Calculated properties

Formula  Symmetry  Theory  Result
ZrPt$_7$Si$_2$  #139  r²SCAN  shortest Pt–Si bond length 2.46 Å; shortest Zr–Pt bond length 2.82 Å
SrLa$_2$In$_6$  #191  r²SCAN  NN In–In separation 2.85 Å; shortest La–In bond length 3.50 Å; shortest Sr–In bond length 3.52 Å